Simulation summary

CsClF6 [R-3m, no. 166], ε_[11-20] = +2%, uniaxial by SCAN+rVV10 => volume 16.7 Å³ per atom